Simulation summary

Calculations on gaseous IrCl2Br2 (name: dibromodichloroiridium) with binary-encounter-Bethe (BEB) theory on G0W0 levels//ωB97X-D3(BJ) (remark: not checked against measurements; a ground state's spin is unsure) yield a total EI cross section (10 eV) of 0.0740 Å², a total EI cross section (12 eV) of 0.996 Å², a total EI cross section (15 eV) of 3.98 Å², a total EI cross section (20 eV) of 9.34 Å², a total EI cross section (30 eV) of 15.9 Å² and a total EI cross section (50 eV) of 20.7 Å². Calculations on a Ga atom (bonded to 1 H at 1.90 Å and 4 N at 1.93 to 2.02 Å; bonded to the added H; 3.3 Å into the Al0.25Ga0.75N from the interface at the metal face (0001) of Al0.25Ga0.75N) at interstitial H (charge -1; 2.6 Å into the Al0.25Ga0.75N from the interface at the metal face (0001) of Al0.25Ga0.75N) in a stack of Si3N4/Al0.25Ga0.75N (polar faces) with PBEsol ΔSCF on HSE06 geometries (remark: atoms' shifts narrowly missed their lab check; one small model of the interface) yield a ΔBE(Ga 2p) vs. the interior average of defect-free Al0.25Ga0.75N of -0.80 eV, a Ga 2p initial-state shift with respect to the average binding energy in the interior of the Al0.25Ga0.75N without the defect of -0.83 eV and a screening contribution to the Ga 2p core-level shift, referenced to the average inside the Al0.25Ga0.75N without the defect of 0.03 eV.